First-principles data

WS2, recoiling W atom, 2H polytype, bonded to 6 S, 150-atom cell at 0 K, at r2SCAN+rVV10's lattice, kicked along [-1 0.73 0.27 -0.02], 55° from pointing at a bonded neighbour, on a line that passes 0.8 Å from the W atom 3.1 Å ahead; r2SCAN molecular dynamics (remark: not checked against measurements); threshold displacement energy for any permanent damage: 49.1 eV
GaN (gallium nitride) (P6₃mc), PKA on the N sublattice, wurtzite, coordinated by 4 Ga, 192-atom supercell at 0 K, recoil away from a neighbor about 3° off their bond axis, 68° from the direction to a bonded neighbor, 107° from the c axis, impact parameter 1.4 Å with the N atom 4.3 Å ahead; r2SCAN molecular dynamics (remark: not checked against measurements); threshold displacement energy for any permanent damage: 16.4 eV; displacement threshold energy E_d for creating a Frenkel pair of any atom: 16.4 eV